4H-silicon carbide, Cu in an interstitial position, 4H polytype, charge +1, atom: C with 4 Si at 1.85 to 1.99 Å and 1 Cu at 1.96 Å, 2.0 Å from the defect / r²SCAN / ground-state q_Bader(C) -2.63 e / change in C Bader charge relative to the perfect crystal 0.14 e
bare Si(100), with buckled dimers (p(2×2)), C atom (bonded to 3 C and N) of intact adsorbed tBuNH2, coverage 0.85 per nm² / r2SCAN on r2SCAN+rVV10 geometries / Bader atomic charge q(C) in the electronic ground state 0.29 e / Q_Bader of C (final state, incl. core-hole charge) -0.75 e / increase in the adsorbate's Bader electron population with the core hole (an overestimate of the charge transfer) 0.20
0.25 ML O(fcc)/Ir(111)-(2×2), C atom (bonded to H, 2 C and Hf; one of 5 alike) of intact adsorbed HfCp(NMe2)3, areal coverage of 0.98 per square nanometer / r2SCAN on r2SCAN+rVV10 geometries / Bader atomic charge q(C) in the electronic ground state -0.20 e / Q_Bader of C (final state, incl. core-hole charge) -1.29 e / increase in the adsorbate's Bader electron population with the core hole (an overestimate of the charge transfer) 0.61 / spread of the C 1s initial-state shifts across like atoms (highest minus lowest) 0.17 eV
bare amorphous InGaZnO4, C atom (in C2H5; bonded to 2 H and C, and to Ga of the surface) of reacted AlEt3 (split into C4H10Al (on O) and C2H5 (on Ga)), coverage 0.86 per nm² / r2SCAN on r2SCAN+rVV10 geometries (remark: one small patch, and a learned potential made the glass; other products may be lower) / Bader atomic charge q(C) in the electronic ground state -0.36 e / Q_Bader of C (final state, incl. core-hole charge) -1.19 e / increase in the adsorbate's Bader electron population with the core hole (an overestimate of the charge transfer) 0.40
adsorbate-free Ru(0001), C atom (bonded to H and 2 C; one of 2 alike) of intact adsorbed aniline, areal coverage of 0.99 per square nanometer / r2SCAN on r2SCAN+rVV10 geometries / Bader atomic charge q(C) in the electronic ground state -0.17 e / Q_Bader of C (final state, incl. core-hole charge) -1.21 e / increase in the adsorbate's Bader electron population with the core hole (an overestimate of the charge transfer) 0.86
titanium aluminide (TiAl) (P4/mmm), C_i diffusion, rate-limiting transition state for 3D diffusion, C with 3 Al and 3 Ti neighbors / r²SCAN (remark: run without spin, though r2SCAN would give the crystal moments) / net Bader charge of carbon -2.49 e / Bader atomic volume of carbon 15.4 Å^3
clean (0001)-oriented α-Al2O3 surface, C atom (in CH3; bonded to 3 H, and to Al of the surface; one of 2 alike) of reacted InMe3 (split into CH3In (on O) and 2 × CH3 (on Al)), areal coverage of 0.73 per square nanometer / r2SCAN on r2SCAN+rVV10 geometries (remark: other products may be lower) / Bader atomic charge q(C) in the electronic ground state -0.67 e / Q_Bader of C (final state, incl. core-hole charge) -1.34 e / increase in the adsorbate's Bader electron population with the core hole (an overestimate of the charge transfer) 0.18 / spread of the C 1s initial-state shifts across like atoms (highest minus lowest) 0.20 eV
amorphous SiO2 surface with OH at an areal density of 4.1 nm⁻², C atom (in a molecule with no bond to the surface; bonded to 3 H and C; one of 3 alike) of intact adsorbed tBuCOOH, areal coverage of 0.69 per square nanometer / r2SCAN on r2SCAN+rVV10 geometries (remark: one small patch, and a learned potential made the glass; the surface is metastable, as it has a lower form) / Bader atomic charge q(C) in the electronic ground state 0.00 e / Q_Bader of C (final state, incl. core-hole charge) -1.07 e / increase in the adsorbate's Bader electron population with the core hole (an overestimate of the charge transfer) 0.06 / spread of the C 1s initial-state shifts across like atoms (highest minus lowest) 0.12 eV
adsorbate-free Mo(110), C atom (bonded to 3 H and S) of intact adsorbed MeSH, areal coverage of 0.89 per square nanometer / r2SCAN on r2SCAN+rVV10 geometries (remark: at best metastable, as a reacted form is lower) / Bader atomic charge q(C) in the electronic ground state -0.13 e / Q_Bader of C (final state, incl. core-hole charge) -1.11 e / increase in the adsorbate's Bader electron population with the core hole (an overestimate of the charge transfer) 0.70
hydroxylated m-ZrO2(-111) slab with 4.5 bridge-bonded OH per nm² of surface, C atom (bonded to 2 O and C) of intact adsorbed acetic acid, areal coverage of 0.75 per square nanometer / r2SCAN on r2SCAN+rVV10 geometries (remark: at best metastable, as a reacted form is lower; a bond of the surface opens) / Bader atomic charge q(C) in the electronic ground state 1.63 e
amorphous HfO2 surface at a coverage of 6.7 F atoms per nm², C atom (in C2H3O2; bonded to 2 O and C) of reacted acetic acid (split into C2H3O2 (on Hf) and H (on O)), areal coverage of 0.84 per square nanometer / r2SCAN on r2SCAN+rVV10 geometries (remark: one small patch, and a learned potential made the glass; the surface is metastable, as it has a lower form; other products may be lower; less sure, as electrons probably drifted into a level that the hole pulls down) / Q_Bader of C (final state, incl. core-hole charge) 0.48 e / increase in the adsorbate's Bader electron population with the core hole (an overestimate of the charge transfer) 0.25
clean TiN(100), C atom (in C5H9O2; bonded to 2 O and C) of reacted tBuCOOH (split into C5H9O2 (on Ti) and H (on Ti)), areal coverage of 0.86 per square nanometer / r2SCAN on r2SCAN+rVV10 geometries (remark: other products may be lower) / Bader atomic charge q(C) in the electronic ground state 1.63 e / Q_Bader of C (final state, incl. core-hole charge) 0.42 e / increase in the adsorbate's Bader electron population with the core hole (an overestimate of the charge transfer) 0.91
wurtzite aluminum nitride, defect pair of an Al vacancy defect and a C substitutional on N, charge -2, atom: C with 3 Al at 1.92 Å, part of the defect / r²SCAN / ground-state q_Bader(C) -1.83 e
Si0.5Ge0.5(100)-(2×1) slab whose dimer atoms each carry one H, C atom (in CH3; bonded to 3 H, and to Si of the surface; one of 2 alike) of reacted InMe3 (split into CH3In (on Ge) and 2 × CH3 (on Si)), areal coverage of 0.82 per square nanometer / r2SCAN on r2SCAN+rVV10 geometries (remark: one random arrangement of the alloy; other products may be lower) / Bader atomic charge q(C) in the electronic ground state -0.68 e / Q_Bader of C (final state, incl. core-hole charge) -1.40 e / increase in the adsorbate's Bader electron population with the core hole (an overestimate of the charge transfer) 0.33
clean RuAl(110), C atom (bonded to 3 H and Al, and to Ru of the surface) of intact adsorbed AlMe2Cl, areal coverage of 1.00 per square nanometer / r2SCAN on r2SCAN+rVV10 geometries (remark: at best metastable, as a reacted form is lower) / Bader atomic charge q(C) in the electronic ground state -0.60 e / Q_Bader of C (final state, incl. core-hole charge) -1.30 e / increase in the adsorbate's Bader electron population with the core hole (an overestimate of the charge transfer) 0.57
adsorbate-free Pt(111), C atom (in C8H10O2Ru; bonded to O and Ru, and to Pt of the surface; one of 2 alike) of the adsorbed product of the step Ru(dmbd)(CO)3 → Ru(dmbd)(CO)2* + CO* (dmbd = 2,3-dimethylbutadiene), areal coverage of 0.94 per square nanometer / r2SCAN on r2SCAN+rVV10 geometries (remark: the program warned about the relaxation's electronic state; the product may have lower forms) / Bader atomic charge q(C) in the electronic ground state 0.94 e / Q_Bader of C (final state, incl. core-hole charge) 0.25 e / increase in the adsorbate's Bader electron population with the core hole (an overestimate of the charge transfer) 1.01 / spread of the C 1s initial-state shifts across like atoms (highest minus lowest) 0.07 eV